Calculated properties

We ran PBEsol on rock-salt InN (Fm-3m) (-0.75% uniaxial strain along [001]) and found that its D(E) averaged from about 0.2 eV below to about 0.2 eV above E_F is 0.019 states/eV per atom, its strain energy is 0.511 meV per atom and its σ (uniaxial, tension positive) is -1.623 GPa.
When the palladium nickel silicide PdNiSi₂ (P4mm) (at a pressure of 4.5 GPa) is calculated with PBEsol, the D(E) averaged from about 0.2 eV below to about 0.2 eV above E_F is 0.277 states/eV per atom and the average v_F is 6.424 10⁵ m/s.